DFT results

formula & symmetry & system & method & remark & result \\
\hline
tetragonal ScPd$_{2}$Cu & P4/mmm, tetragonal & Cd$_{\mathrm{Pd}}$ center, 1 in 16 & HSE06 & - & density of states within about 0.4 eV of the Fermi energy 0.366 states/eV per atom \\
tetragonal Mg$_{4}$Ag$_{3}$In & P4/mmm, tetragonal & Tl$_{\mathrm{In}}$ center, 1 in 4 & r2SCAN & - & unit-cell edge length a 4.672 Å; lattice parameter c 7.001 Å; average distance from the dopant site to its 14 nearest neighbors 3.161 Å; per-atom volume change ΔV/V$_{0}$ 0.275 % \\
monoclinic InGa$_{3}$P$_{3}$Sb & Pm, monoclinic & - & BLYP & - & calculated VBM–CBM gap 0.00 eV \\
monoclinic In$_{8}$P$_{3}$As$_{2}$Sb$_{3}$ & Cm, monoclinic & S$_{\mathrm{P}}$ center (site 1 of 3), 1 in 9 & r2SCAN & - & unit-cell edge length a 7.636 Å; b-axis lattice constant 4.408 Å; lattice parameter c 28.71 Å; average distance from the dopant site to its 4 nearest neighbors 2.718 Å; per-atom volume change ΔV/V$_{0}$ 0.694 % \\
chalcopyrite-ordered InGaAs$_{2}$(110) surface & - & 6.2 Å film & HSE06 & - & mean nearest-neighbour (NN) spacing 2.489 Å; film thickness measured between the outermost atomic centers 4.820 Å; minimum interatomic distance 2.421 Å \\
BaAg$_{2}$Ge$_{2}$ & - & slab cut parallel to the (100) plane, about 9 Å thick & LDA & doubtful & density of states within about 0.2 eV of the Fermi energy 0.420 states/eV per atom \\
trigonal SbTe & P$\bar{3}$m1, trigonal & Mn$_{\mathrm{Sb}}$ center (site 1 of 3), 1 in 18 & vdW-DF2 & doubtful: it includes the strain energy of another functional's geometry & substitutional energy 0.25 eV \\
Ba8AuIn2 & C2/m & - & PET-MAD-S 1.6 (machine-learned potential) & - & lowest zone-center optical phonon frequency (negative if imaginary) 25.70 cm^-1 \\